Simulation summary

non-spin-polarized r²SCAN+rVV10//rev-vdW-DF2 predicts that the loss of one H atom from adsorbed CH₂NH₂ to the Mo(321) surface, leaving CH₂NH* and H* (remark: the same calculation in rev-vdW-DF2 missed its lab check; these minima needn't be the lowest) has an E_a,fwd (from the adjacent pre-TS minimum) of 1.011 eV and an intrinsic reverse barrier from the local minimum adjoining the transition state on the product side of 0.814 eV.

non-spin-polarized r²SCAN+rVV10//rev-vdW-DF2 in VASP gives the loss of one O atom from adsorbed RuO(C₆H₆) to the Ru(101̄1) surface, leaving Ru(C₆H₆)* and O* (remark: the same calculation in rev-vdW-DF2 missed its lab check; these minima needn't be the lowest) an E_a,fwd (from the adjacent pre-TS minimum) of 0.381 eV and an intrinsic reverse barrier from the local minimum adjoining the transition state on the product side of 0.185 eV.

non-spin-polarized r²SCAN+rVV10//rev-vdW-DF2 in VASP gives the loss of one H atom from adsorbed CH₃CH₂CHCH₂ to the Rh(211) surface, leaving CH₃CHCHCH₂* and H* (remark: the same calculation in rev-vdW-DF2 missed its lab check; these minima needn't be the lowest) an E_a,fwd (from the adjacent pre-TS minimum) of 0.036 eV and an intrinsic reverse barrier from the local minimum adjoining the transition state on the product side of 0.513 eV.

non-spin-polarized r²SCAN+rVV10//rev-vdW-DF2 predicts that the reaction SiH2Br* → SiH2* + Br* on C54-TiSi2(131) (remark: the same calculation in rev-vdW-DF2 missed its lab check; these minima needn't be the lowest) has an E_a,fwd (from the adjacent pre-TS minimum) of 0.027 eV and an intrinsic reverse barrier from the local minimum adjoining the transition state on the product side of 0.487 eV.